Calculated properties

gaseous Cr(CO)4(PMe3) (name: tetracarbonyl(trimethylphosphine)chromium) was studied in binary-encounter-Bethe (BEB) theory on Hartree-Fock orbitals with an ωB97M-V threshold (remark: not checked against measurements; its ionization threshold is unsure), where its electron-impact total ionization cross section (TICS) at 8 eV equals 0.126 Å², its electron-impact total ionization cross section (TICS) at 10 eV equals 0.684 Å², its electron-impact total ionization cross section (TICS) at 12 eV equals 1.42 Å², its electron-impact total ionization cross section (TICS) at 15 eV equals 2.75 Å², its electron-impact total ionization cross section (TICS) at 20 eV equals 7.02 Å² and its electron-impact total ionization cross section (TICS) at 30 eV equals 15.1 Å².

gaseous AlMe(Me-amd) (name: (N,N'-dimethylacetamidinato)(methyl)aluminium) was studied in binary-encounter-Bethe (BEB) theory on G0W0 levels//ωB97X-D3(BJ) (remark: not checked against measurements), where its electron-impact total ionization cross section (TICS) at 8 eV equals 0.543 Å², its electron-impact total ionization cross section (TICS) at 10 eV equals 1.38 Å², its electron-impact total ionization cross section (TICS) at 12 eV equals 2.41 Å², its electron-impact total ionization cross section (TICS) at 15 eV equals 4.73 Å², its electron-impact total ionization cross section (TICS) at 20 eV equals 9.63 Å² and its electron-impact total ionization cross section (TICS) at 30 eV equals 16.5 Å².

gaseous Ir(CO)(NH3) (name: ammine(carbonyl)iridium) was studied in binary-encounter-Bethe (BEB) theory on G0W0 levels//ωB97X-D3(BJ) (remark: not checked against measurements), where its electron-impact total ionization cross section (TICS) at 8 eV equals 0.157 Å², its electron-impact total ionization cross section (TICS) at 10 eV equals 1.49 Å², its electron-impact total ionization cross section (TICS) at 12 eV equals 2.93 Å², its electron-impact total ionization cross section (TICS) at 15 eV equals 4.81 Å², its electron-impact total ionization cross section (TICS) at 20 eV equals 7.74 Å² and its electron-impact total ionization cross section (TICS) at 30 eV equals 11.7 Å².

gaseous TiCl(OEt) (name: chloro(ethoxo)titanium) was studied in binary-encounter-Bethe (BEB) theory on G0W0 levels//ωB97X-D3(BJ) (remark: not checked against measurements), where its electron-impact total ionization cross section (TICS) at 8 eV equals 0.0530 Å², its electron-impact total ionization cross section (TICS) at 10 eV equals 0.285 Å², its electron-impact total ionization cross section (TICS) at 12 eV equals 0.857 Å², its electron-impact total ionization cross section (TICS) at 15 eV equals 2.73 Å², its electron-impact total ionization cross section (TICS) at 20 eV equals 6.07 Å² and its electron-impact total ionization cross section (TICS) at 30 eV equals 10.7 Å².